First-principles data

According to DFT (LDA), SnPbSi2 (P3m1) has a density of 5.808 g/cm³, a mean distance to the nearest neighbour of 2.596 Å, a lattice constant a of 4.246 Å, a lattice constant c of 6.998 Å, a mean distance from Si to its 4 nearest neighbours of 2.608 Å and a mean distance from Pb to its 4 nearest neighbours of 2.627 Å. According to PET-OMat-S+D3(BJ) (machine-learned potential), the (110) surface plane of GaSb (8.8 Å thick film) has a surface energy of 0.67 J/m². At the DFT (LDA) level, the (11-20) surface of SnP (P-3m1) (6.2 Å film) shows a theoretical band gap of 0.00 eV. According to revPBE, the (11-20) surface plane of L11 PtPd (8.2 Å thick film) has a work function of 4.94 eV. According to DFT-PBE, Ir3PtAg4 (P-6m2) (remark: doubtful) has an energy of mixing from IrAg and PtAg in the P-6m2 structure of 12.66 meV/atom. According to DFT-PBE, Ni2Ga3 (P-3m1) has a density of states within about 0.2 eV of the Fermi level of 0.288 states/eV per atom. According to DFT-PBE, the (100) surface plane of YAlGe (Cmcm) (6.1 Å thick film) has a mean distance to the nearest neighbour of 2.782 Å, a distance between the film's outermost nuclei of 4.160 Å and a shortest distance between two atoms of 2.690 Å. At the PET-OMat-S (machine-learned potential) level, L12 FeCu3 (Pm-3m) (remark: not the ground state) shows a volume of 12.0 Å³ per atom.